PBEsol run on Mo2BC in Cmcm, #63 finished: density of states within about 0.2 eV of the Fermi energy = 0.364 states/eV per atom
r²SCAN run on K3H2F in Immm, #71, (100)-oriented surface, slab thickness = 3.9 Å finished: ionization potential (IP) = 3.8 eV
r²SCAN run on Ta3Cu2 in I4/mmm, #139 finished: density of states within about 0.4 eV of the Fermi energy = 0.528 states/eV per atom
r²SCAN run on InGa2Te4 in I-4, neutral Ga vacancy, 35-atom cell (remark: doubtful: this method may have relaxed the cell to another structure than the given one) finished: density of states within about 0.4 eV of the Fermi energy = 0.205 states/eV per atom
r2SCAN+rVV10 run on TaSn3TeS5Se2 in Pm finished: reflectance at 589 nm = 25.13 %, RI at 589 nm = 2.828, Im(ñ) at 589 nm = 0.676, RI at 193 nm = 2.123, Im(ñ) at 193 nm = 2.193
r²SCAN run on Au3GeSb in P-1, (010) surface, 12.4 Å film finished: WF = 4.7 eV
r²SCAN run on Ta4AlSi in P4/mcc, #124, substitutional molybdenum impurity at the tantalum site (MoTa), 1 out of 16 finished: a-axis length = 6.231 angstrom, c = 5.087 angstrom, average bond length at the dopant site (5 nearest neighbors) = 2.650 angstrom, volumetric strain based on volume per atom = -0.608 %
SG4 run on TiCuSb in I4/mmm, #139, (001)-oriented surface, slab thickness = 13.4 Å (remark: doubtful: it includes the strain energy of another functional's geometry) finished: surface energy σ = 1.0 J/m2
PBEsol+SOC run on orthorhombic ZnSiN2 in Pna21, Pt substituting for Zn, 1 in 8 finished: total magnetization of the cell = 1.903 μ_B, largest local spin magnetic moment μ_spin = 0.967 μ_B, largest single-atom μ_orb (magnitude) = 0.403 μ_B
r²SCAN run on AuAgIn4 in P4/mmm, neutral Au-on-In antisite, 24-atom cell, from the pure elements (remark: doubtful) finished: formation enthalpy = 0.4 eV
MACE-MPA-0 (machine-learned potential) run on Ba8Au2P in C2/m, #12 finished: bulk modulus = 18 GPa
PBEsol run on Co6Pd2FeNi in Amm2 finished: density of states within about 0.4 eV of the Fermi energy = 1.001 states/eV per atom, spin polarization ratio near the Fermi energy = -53.98 %, largest local spin magnetic moment μ_spin = 2.751 μ_B, excess enthalpy over a mechanical mixture of Cmcm Co3PdNi and Cmcm Co3PdFe = 0.985 meV/atom
BLYP run on Cr2NiB2 in P4/mbm, #127, substitutional nitrogen impurity at the boron site (NB), 1 out of 16 (remark: doubtful: it includes the strain energy of another functional's geometry) finished: energy of substitution = 1.9 eV
HSE06 run on SrPtCuZn in R3m, #160 (remark: doubtful) finished: density of states within about 0.4 eV of the Fermi energy = 0.304 states/eV per atom
PBEsol run on SrSiVBiO8 in P3, #143 finished: mean electronic dielectric constant ε∞ = 4.931, zero-frequency electronic refractive index (directional average) = 2.221
TPSS run on Pb2CdS3 in Immm, (100) surface, 6.0 Å film finished: WF = 4.4 eV
r2SCAN+SOC run on NbW in P4/nmm finished: density of states within about 0.2 eV of the Fermi energy = 0.618 states/eV per atom
PBEsol run on Mn3Fe6Co4Ni2 in P-1, #2 (remark: doubtful) finished: magnetic moment per atom = 0.8 μB/atom
r²SCAN run on Ag4MnCoAl2S8 in C2, #5 finished: mass density = 4.225 g/cc, mean nearest-neighbour (NN) spacing = 2.325 angstrom, a-axis length = 7.966 angstrom, b-axis lattice constant = 10.59 angstrom, c = 7.973 angstrom, lattice angle β of the conventional cell = 90.08 °
SevenNet-l3i5 (machine-learned potential) run on Pd8Sn in I4/mmm, #139 finished: bulk modulus = 157 GPa
r²SCAN run on HfZr3CN2 in C2, #5 finished: density of states within about 0.4 eV of the Fermi energy = 0.487 states/eV per atom
PBEsol run on Sc5AsSe4 in Immm, #71 finished: mean atomic volume = 20 Å³/atom
HSE06 run on Cs2KRhCl6 in Fm-3m, Tl substituting for K, 1 in 4 finished: calculated width of the largest electronic gap close to EF = 3.339 eV, calculated ε(lowest unoccupied) − ε(highest occupied) = 3.339 eV
CAM-B3LYP run on Na2MgCoF6 in R3, #146 finished: calculated band gap Eg = 8.7 eV